Calculated properties

Task: estimate the r2SCAN+U result for Rb2SrNpO4 (P2/m).
Answer: electrons per atom (filled shells, O 2p) 5.0 and band centre from the valence band top (filled shells, O 2p) -2.72 eV